{"formula": "gallium nitride", "case": "cadmium–manganese defect pair (Cd_{Ga}–Mn_{Ga}), spin-3/2 center with charge 0, near-Cs symmetry", "xc": "HSE06", "net unpaired spin on all cadmium atoms combined [electrons]": 0.00, "net unpaired spin on all gallium atoms combined [electrons]": 0.10, "net unpaired spin on all manganese atoms combined [electrons]": 3.08, "net unpaired spin on all nitrogen atoms combined [electrons]": -0.18}